DFT results

Formula & Symmetry & Functional & Result \\
\hline
BaIn2P2 & P63/mmc & r²SCAN+rVV10 & electric field gradient V$_{zz}$ at Ba -3.29 ×10²¹ V/m²; quadrupole asymmetry parameter for barium 0.00; magnitude of C$_{Q}$(Ba) 18.8 MHz; highest nuclear quadrupole resonance frequency of barium 9.38 MHz; electric field gradient V$_{zz}$ at In -10.2 ×10²¹ V/m²; quadrupole asymmetry parameter for indium 0.00 \\
Na2Fe3(PO4)3 & C2/c & r²SCAN+U & hole effective mass along [010] 7.3 mₑ; hole effective mass m$_{h}$* at 15° from [001] 16 mₑ \\